First-principles data

DFT (PBEsol) gives rutile TiO2 with 1 Hf for Ti in 8 formula units ((001) film at +2% biaxial strain, space group P1, the ideal rutile cell's axes a ≤ b) (remark: not checked against measurements; functionals disagree on how polar it is; the cell is polar, so this may be a frozen ferroelectric's response; undoped rutile TiO2 comes out much too soft; includes local shifts around the defects) a formal-charge ionic polarization of 7.2 μC cm⁻².
r2SCAN ΔSCF on r2SCAN+rVV10 geometries gives a C atom (in C7H6O; bonded to 3 C) of reacted benzaldehyde (turned into C8H9O (with CH3 from the slab, on Si)) on amorphous SiO2 surface at a coverage of 4.1 Si-CH3 groups per nm² (0.69 nm⁻² coverage) (remark: its lab check passed, but had no case like this; one small patch, and a learned potential made the glass; other products may be lower) a C 1s core-level binding energy (CLBE, from the surface's pre-adsorption vacuum level, aligned to one measured peak) of 289.19 eV.
r2SCAN+rVV10 gives a Cl atom (bonded to 3 Co of the surface) of reacted ClF3 (split into Cl (on Co) and 3 × F (on Co)) on bare Co(0001) slab (1.19 nm⁻² coverage) (remark: other products may be lower) a smallest r(Cl–Co) to a substrate atom of 2.28 Å, a largest Cl(adsorbate)–Co(surface) bond distance of 2.41 Å and a height h above the top non-H atom of the adsorbate-free slab of 1.9 Å.
DFT (LDA) predicts that Gd-doped wurtzite Ga0.75Sc0.25N with Gd on 16.7% of cation sites (stress-free, Ga28Sc12Gd8N48 SQS supercell, one configuration) (remark: the same calculation in r2SCAN+rVV10 missed its lab check) has an ε∞ perpendicular to c of 6.55 and a high-frequency dielectric constant parallel to the c axis of 6.70.
hybrid DFT (HSE06) predicts that amorphous indium zinc oxide (1:1 In:Zn) with one O replaced by F (at an O position whose bonds measured 1.86 and 1.88 Å to Zn and 2.07 Å to In before the defect was introduced) (remark: a learned potential made the glass; not checked against measurements; one site in one model) has an incorporation energy of ½F2 into the O vacancy (initial charge 0, final charge +1, Fermi energy at the CBM, negative if exothermic) of -4.05 eV and an incorporation energy of ½F2 into the O vacancy (initial charge +2, final charge +1, Fermi energy at the CBM, negative if exothermic) of -4.88 eV.
LAK on r2SCAN geometries gives an In atom (bonded to 6 O; to 5 O without the defect; 3.84 Å from the defect) at an O vacancy (charge +2; the missing O was bonded to 3 In and 1 Zn; nearest metals In at 2.1 Å, In at 2.2 Å, Zn at 2.4 Å, In at 2.8 Å and Zn at 3.5 Å) in amorphous In-Ga-Zn-O (In:Ga:Zn = 1:1:2) (remark: such values missed their lab check, which had only other elements; a learned potential made the glass; includes a lasting rearrangement of the glass) a C_Q(¹¹⁵In) of 156 MHz.
DFT (r2SCAN) gives a defect pair of a substitutional oxygen impurity at the nitrogen site and a substitutional oxygen impurity at the nitrogen site in beta-Si3N4 (space group P6_3/m, #176) (charge 0, C1 symmetry, local vibrational mode: the only one, an asymmetric Si-O-Si stretch) (remark: the structure may be metastable in r2SCAN; may lie within the host's longitudinal optical band) a mode frequency (harmonic) of 1163 1/cm.
DD-r2SCAN gives a substitutional osmium impurity at the zirconium site in baddeleyite (ZrO2) (overall spin moment 2 μB when the defect charge is 0, 1 μB when it is -1) (remark: such values missed their lab check) a free-to-bound emission linewidth at 0 K (electron capture in charge state 0) of 0.53 eV.
detailed balance with unit sticking on rev-vdW-DF2 predicts that CH2NH on the mixed aluminum/iridium-terminated IrAl (110) surface (remark: this method missed its lab check on binding energies) has a log10 of the desorption rate constant in s⁻¹ at 200 °C of 1.2, a log10 of the desorption rate constant in s⁻¹ at 300 °C of 4.1 and a log10 of the desorption rate constant in s⁻¹ at 400 °C of 6.1.
hybrid DFT (HSE06) gives F on O's site in amorphous Ga-Zn oxide (Ga:Zn = 1:5) (at an O site originally bonded to Ga at 1.80 Å, Zn at 1.89 Å, Zn at 1.98 Å) (remark: a learned potential made the glass; not checked against measurements; one site in one model; the ion has left its site, so it's more like an interstitial near a neutral vacancy) a charge-state transition level (+1/−1) under the CBM of -0.78 eV.
hybrid DFT (HSE06) predicts that polar orthorhombic Hf0.5Zr0.5O2 whose cation sites are 12.5% Al and 6.25% Si, with 3.12% of the O sites vacant to compensate (mechanically free, single Hf13Zr13Al4Si2O62 SQS, monodomain, long axis as 1, polarization as 3, sign of P taken from the fluorite reference) (remark: not checked against measurements; the polar phase is strongly distorted) has a piezoelectric tensor element e31 of -1.95 C/m2, a piezoelectric tensor element e32 of -1.13 C/m2, a piezoelectric tensor element e15 of -0.45 C/m2 and a piezoelectric tensor element e24 of 0.57 C/m2.
hybrid DFT (HSE06) gives the fluorine-on-oxygen substitutional defect in amorphous indium-gallium-zinc oxide (In:Ga:Zn molar ratio of 3:2:1) (on a fourfold O site with Ga (1.98, 2.11 Å) and In (2.12, 2.19 Å) neighbors in the pristine host, Fermi energy at the conduction band edge, with respect to ½F2 and ½O2) (remark: a learned potential made the glass; not checked against measurements; one site in one model; in a larger cell the conduction band may take its electrons) an energy required to form the defect in charge state -1 of 1.05 eV.